DFT results

[optB88-vdW//rev-vdW-DF2] C2H2* → CHC* + H* on Rh(111) already carrying 4.0 × 10¹⁴ CH3C/cm², 1.01 nm² of surface per periodic cell (remark: not checked against measurements): reaction energy with each species adsorbed separately = 0.37 eV
[r2SCAN+rVV10//rev-vdW-DF2] reaction cyclo[C(CH2CH3)CH2CH2CHCH]* → EtCpH* + H* on Ru(10-15), EtCpH: 1-ethylcyclopentadiene (remark: not checked against measurements): reaction energy with each species adsorbed separately = -0.56 eV